Formula & Symmetry & Method & Calculated Eg [eV] \\
\hline
K₄GaBr₇ & #5 & HSE & 3.96 \\